First-principles data

With Boltzmann equation in PET-MAD, on a structure that the potential relaxed and DFT didn't, we obtain for BaLa2ThB4O12 in #2 (temperature: 300) a mean lattice thermal conductivity κL at 300 K (BTE, machine learning potential) of 1.14 W/m·K, a BTE-calculated κ_latt in the direction of easiest heat flow at 300 K (ML interatomic potential) of 1.36 W/m·K, a lattice thermal conductivity along the least conductive direction at 300 K (BTE, machine-learned potential) of 0.88 W/m·K, a ratio of κL along the most conductive direction to that along the least conductive at 300 K (Boltzmann transport, ML interatomic potential) of 1.55, an isotropic average of κl at 300 K in the absence of isotopic disorder (MLFF-based Boltzmann transport calculation) of 1.15 W/m·K and an average fractional linewidth Γ/ω at T = 300 K from the phonon BTE with an ML potential of 4.37 %.